First-principles data

Crystal, Symmetry, Functional, Bulk modulus B0 [GPa]
tetragonal Zn₃Sc₄Li, I4/mmm, r2SCAN, 70
trigonal Mo₁₀Nb₄P₇S₁₄, P321, r²SCAN+rVV10, 66
cubic bismuth tetroxide, F-43m, r2SCAN, 104
Y3Pt4Ge6, P21/m, r2SCAN, 130
cubic SnAgRh₂, Fm-3m, r2SCAN, 183
hexagonal WScC₂, P6₃/mmc, r2SCAN, 269
LaCoSi, P213, r2SCAN, 97
tetragonal Nb₄TaBaKO₉, P4mm, r2SCAN, 200
hexagonal W₄TaC₅, P6₃/mmc, r2SCAN, 387
Te3SO12, P-1, r2SCAN, 45
hexagonal ordered Rb₀.₅K₀.₅F, P6₃/mmc, r²SCAN+rVV10, 35
Heusler AlPt₂Sc, -, r2SCAN, 169